Task: estimate the hybrid DFT (HSE06) result for AuCr2Ni (space group P4/mmm, tetragonal).
Answer: theoretical energy gap 0.0 eV